DFT results

* O6 P2 V1 (space group C2/c, #15): r²SCAN+U V/N 12.3 Å³/atom